DFT results

Compound & Symmetry & Case & Theory & Remark & Result \\
\hline
bare (110) face of InP & - & reaction As(CH3)3(g) → As(CH3)2* + CH3* (dissociative adsorption; As(CH3)2 goes to the P atom and CH3 to the In atom) at two bonded surface atoms (bare In and bare P), computational cell spanning 1.47 nm^2 & transition-state theory on HSE06-D3(BJ)//r2SCAN+rVV10 & r2SCAN+rVV10 missed its lab check on barriers; a higher saddle may lie on the way; a lower path may exist & log10 of the rate of crossing the barrier in s⁻¹ (from the gas at 1 Torr, per free site, 400 °C) -8.9; log10 of the rate of crossing the barrier in s⁻¹ (from the gas at 1 Torr, per free site, 550 °C) -6.9; log10 of the rate of crossing the barrier in s⁻¹ (from the gas at 1 Torr, per free site, 700 °C) -5.5; log10 of the rate constant of crossing the barrier in s⁻¹ (from the adsorbed state, 400 °C) -6.9; log10 of the rate constant of crossing the barrier in s⁻¹ (from the adsorbed state, 550 °C) -3.2; log10 of the rate constant of crossing the barrier in s⁻¹ (from the adsorbed state, 700 °C) -0.6 \\
shorted FeCAP made of (001)-oriented Pca21 Hf$_{0.5}$Zr$_{0.5}$O$_{2}$ and (100)-oriented, oxygen-terminated RuO$_{2}$ electrodes & - & 8 cation planes thick, ordered alloy, rutile RuO2 strained to fit the film, abrupt single-domain model, polarization counted from cubic fluorite, with 1/2 O added and 1/2 H added for each outermost cation at its top interface, polarized away from the top interface & TASK on r2SCAN+rVV10 geometries & not checked against measurements; sensitive to spin; the film became distorted at an interface & out-of-plane electric field in the film (negative if it opposes the polarization) -10.3 MV/cm \\
amorphous Ga-Zn mixed oxide with a molar Ga-to-Zn ratio of 2:1 & - & O atom (bonded to 2 Ga and 1 Zn; 2.77 Å from the defect) at interstitial H (charge -1; as a hydroxyl; nearest metals Ga at 2.4 Å, Zn at 2.7 Å, Ga at 2.8 Å, Ga at 3.0 Å and Ga at 3.0 Å) & LAK on r2SCAN geometries & such values missed their lab check; a learned potential made the glass; metals trap two of the electrons & quadrupole coupling C_Q of ¹⁷O 3.17 MHz \\
hexagonal gallium nitride & - & Fe$_{\mathrm{Ga}}$–V$_{\mathrm{N}}$ pair, spin-polarized, total moment 5 μB at charge state +1 and 4 μB at charge state 0 & HISS & such values missed their lab check & vertical emission energy if radiative (electron capture at charge +1) 1.86 eV; vertical photoionization energy (electron release from charge 0) 2.98 eV; vertical emission energy if radiative (hole capture at charge 0) 1.08 eV; vertical photoionization energy (hole release from charge +1) 2.20 eV \\
zirconium carbide (ZrC) & Fm$\bar{3}$m & Sn$_{\mathrm{i}}$ migration & PBEsol on r2SCAN geometries & not checked against measurements & migration barrier (in all three dimensions) 4.05 eV; solution energy at the highest saddle (against bulk Sn) 12.19 eV; energy of the true interstitial above the lowest form, where it takes a host atom's site 2.57 eV; migration barrier as a true interstitial, never resting on a host atom's site 1.48 eV \\
BN & F-43m & C on N's site next to Si on B's site, in its lowest form at each charge & DD-r2SCAN & not checked against measurements & relaxation volume (charge 0) 8.4 Å³; slope of the formation energy with tensile biaxial strain in the (001) plane (charge 0) -339 meV/%; slope of the formation energy with tensile strain under uniaxial stress along [110] (charge 0, minimum over orientations) -173 meV/%; slope of the formation energy with tensile strain under uniaxial stress along [110] (charge 0, maximum over orientations) -169 meV/% \\
HfZrO4 & Pc & Ga on Hf's site next to a vacancy of O, on the O site with 2 Hf + 1 Zr neighbours at a mean 2.11 Å, net spin 1 μB at charge 0 and 0 μB at charge -1 & DD-r2SCAN & one charge is never the lowest (negative U); the host also self-traps holes; such values missed their lab check & vertical emission energy if radiative (hole capture at charge -1) 2.01 eV; vertical photoionization energy (hole release from charge 0) 5.41 eV \\
copper (Cu) & Fm$\bar{3}$m & randomly distributed W_Cu substitutional defects, c = 12.0/100 per lattice site & PBEsol & - & root-mean-square displacement of the atoms from their lattice sites 0.08 Å; largest principal strain against the perfect crystal at equal volume (in any cell, uncertain by up to 2 points) 0.4 % \\
β-Si3N4(0001) with 6.0 NH2 and 6.0 NH per nm² & - & reaction Si-N-H* + AlMe3 → Si-N-AlMe2* + CH4 (next cycle's ligand exchange; following N-H* + SiCl4 → N-SiCl3* + HCl and then N-SiCl3* + NH3 → N-SiCl2(NH2)* + HCl and then N-SiCl2(NH2)* + NH3 → N-SiCl(NH2)2* + HCl and then N-SiCl(NH2)2* + NH3 → N-Si(NH2)3* + HCl; the grafted Si is bonded to one NH of the surface), 1.50 nm² cell & HSE06-D3(BJ)//r2SCAN+rVV10 & not checked against measurements & adsorption energy before reaction (negative if bound) -1.61 eV; reaction energy (from the separated reactants to the separated products) -2.07 eV; reaction energy (from the separated reactants to the separated products, at the best site found) -2.35 eV; reaction energy (from the separated reactants to the adsorbed products, before desorption) -2.19 eV; desorption energy of the gaseous product 0.12 eV \\
indium gallium zinc oxide (ZnInGaO$_{4}$) & R3m & Sb$_{\mathrm{Zn}}$ center, ordered model, q = +2, S = 1/2 & PBEsol & its small supercell probably lowers the symmetry & on-site force constant of Sb (softest direction) 23.3 eV/Å²; on-site force constant of Sb (intermediate direction) 25.3 eV/Å²; on-site force constant of Sb (stiffest direction) 25.6 eV/Å² \\
aluminum antimonide (AlSb) & F$\bar{4}$3m & lattice Sb atom given an initial recoil energy, 144-atom simulation box at 0 K, one trajectory at recoil energy 14.3 eV, 4 bonded Al neighbours, knock-on along [1 0.08 0.09] at 55° to the direction towards one of them, Al atom 4.9 Å forward along the recoil axis and 1.6 Å off it & r2SCAN molecular dynamics & - & distance of the struck atom from its site (at 861.98 fs) 5.25 Å \\
amorphous InGaZnO_x (In/Ga/Zn molar ratio 2/1/3) & - & O atom (bonded to 3 In and 1 Ga; 2.78 Å from the defect) at an O vacancy (charge 0; the missing O was bonded to 2 In, 1 Ga and 1 Zn; nearest metals In at 2.3 Å, In at 2.4 Å, Zn at 2.5 Å, Ga at 3.0 Å and Zn at 3.2 Å) & r²SCAN & such values missed their lab check; a learned potential made the glass & quadrupole coupling C_Q of ¹⁷O 3.79 MHz; field-gradient asymmetry η 0.86 \\
HfO$_{2}$ (polar orthorhombic, No. 29) doped with Al and W on 6.25% and 3.12% of the cation sites respectively & - & zero stress, single Hf$_{29}$Al$_{2}$WO$_{64}$ SQS, lowest-energy unconstrained switching path found, 32 f.u. reversed & PBEsol & not checked against measurements & switching barrier 38.2 meV per formula unit \\
wurtzite aluminum nitride & P6$_{3}$mc & Be$_{\mathrm{Al}}$–Y$_{\mathrm{Al}}$ pair, charge 0, spin 1/2, about C1 symmetry, nucleus: Y with 5 N at 2.13 to 2.87 Å, part of the defect, 2.19 Å from the atom with the most spin & HSE06 & - & net spin on the atom (in its Voronoi cell) 0.056 electrons; net s spin on the atom (in its PAW sphere) 0.006 electrons; net p spin on the atom (in its PAW sphere) 0.060 electrons; net d spin on the atom (in its PAW sphere) 0.066 electrons; net f spin on the atom (in its PAW sphere) 0.008 electrons \\
amorphous In-Zn oxide (In:Zn = 2:1) & - & O atom (of a hydroxyl; neighbours Zn at 2.02 Å (which has 4 O), Zn at 2.13 Å (5 O), In at 2.24 Å (6 O); H at 0.982 Å; 0.98 Å from the defect) at interstitial H (charge +1; as a hydroxyl; nearest metals Zn at 2.3 Å, In at 2.6 Å, In at 2.6 Å, Zn at 2.6 Å and In at 2.9 Å) & r2SCAN with a full core hole & such values missed their lab check; a learned potential made the glass & shift of the onset of the O K-edge absorption (relative to the same atom without the defect) 2.33 eV; shift of the centroid of the O K-edge absorption (relative to the same atom without the defect) 0.92 eV \\
Sn-O bond scission in SnF$_{3}$-OSi(OH)$_{3}$ (Sn silicate cluster model) by H$_{2}$O$_{2}$ in water without O-O bond cleavage & - & 3 additional explicit H₂O, etchant at 1 mol L⁻¹, path starting with binding of the new group at the metal center & ωB97M-V/SMD//B3LYP-D4 & this method missed its lab check; the metal has fewer neighbors than in many solids, so may react far more easily than its film; the metal may hold too few waters; ωB97M-V's barriers on metals are below measured ones; forms with a further bridge, which can be much lower, were left out & Gibbs energy barrier at 25 °C (largest rise from the reactants or any minimum reached first) 60.8 kJ/mol; log10 of the Eyring rate per bond in s⁻¹ (25 °C, 1 mol/L of etchant) 2.1 \\
polar o-Hf$_{0.5}$Zr$_{0.5}$O$_{2}$ with 6.25% of the cations replaced by Pr and 1.56% of the O sites left vacant as compensation & - & zero pressure, single Hf$_{15}$Zr$_{15}$Pr$_{2}$O$_{63}$ SQS realization, uniform (no nucleation or domain walls) switching through the tetragonal phase & r²SCAN & not checked against measurements; the tetragonal structure is distorted & switching barrier 51.8 meV per formula unit; energy of the reversed state relative to the start, with the dopants left in place 35.4 meV per formula unit; spontaneous polarization (half the charge switched along c) 46.1 μC/cm² \\
zinc-blende gallium arsenide & F$\bar{4}$3m & F$_{\mathrm{As}}$ center, spin-polarized, total moment 1 μB at charge state +1 and 0 μB at charge state 0 & r²SCAN & one charge is never the lowest (negative U); it has rearranged away from the named sites; from an extrapolated curve; such values missed their lab check & relaxation energy (charge +1, from the geometry of charge 0) 0.62 eV \\
amorphous In-Ga mixed oxide with a molar In-to-Ga ratio of 1:2 & - & Ga atom (bonded to 4 O at 1.82 to 1.92 Å) (the higher in coupling of 2 such), quenched structure 6, no defects & LAK on r2SCAN geometries & such values missed their lab check; a learned potential made the glass & quadrupole coupling C_Q of ⁷¹Ga 22.5 MHz \\
EtSH adsorbed on 4H-SiC(000-1), with one H on each top C atom & - & adsorbed without dissociation, 1.02/nm² & r2SCAN+rVV10 & - & shortest nonbonded distance from adsorbate H to surface H 2.21 Å \\
diffusion of the interstitial B along the Σ5 (310)[001] symmetric tilt grain boundary in θ-CuAl2 & - & - & PBEsol & not checked against measurements; some host atoms leave their sites in the lowest form & segregation energy from the same defect in bulk CuAl2 (negative if bound) -0.35 eV \\
a Si vacancy near the interface of Si2N2O on Si(001) & - & 3.5 Å into the Si from interface 2, at a site bonded to 4 Si, Fermi level at the VBM of Si, against Si & r²SCAN & one site in one model; includes a wider rearrangement of the stack; the carrier is trapped on other atoms nearby; not checked against measurements & formation energy (charge -1) 3.05 eV \\
splitting of surface-bound SiH$_{2}$I$_{2}$ into surface-bound SiHI$_{2}$ and H on the Co/Si-terminated (100) face of CoSi already carrying 3.4 CH$_{2}$CHCH$_{2}$ adsorbates per square nanometer & - & periodic surface cell of 1.17 square nanometres & harmonic transition-state theory on optB88-vdW//rev-vdW-DF2 & the same calculation in rev-vdW-DF2 missed its lab check on clean surfaces' barriers; the layer rearranges into a higher form than its reference, and a lower one may exist & log10 of the backward rate constant in s⁻¹ (300 °C, per site at unit coverages) 11.7; log10 of the reaction probability per collision from the gas (300 °C, if the layer doesn't block it) 0.0 \\
amorphous Ga-Zn mixed oxide with a molar Ga-to-Zn ratio of 1:2 & - & Ga atom (bonded to 4 O; 2.10 Å from the defect) at an O vacancy (charge +2; the missing O was bonded to 1 Ga and 3 Zn; nearest metals Ga at 2.1 Å, Zn at 2.3 Å, Zn at 2.4 Å, Zn at 2.5 Å and Zn at 3.2 Å) & LAK on r2SCAN geometries & such values missed their lab check; a learned potential made the glass & quadrupole coupling C_Q of ⁷¹Ga 29.4 MHz \\